dinickel silicide (space group Pnma), F bound to the Si vacancy, F coordinated by 10 Ni by DFT (r2SCAN) (remark: rough, from a coarse k-mesh) => trace of the relaxation volume tensor -0.4 Å^3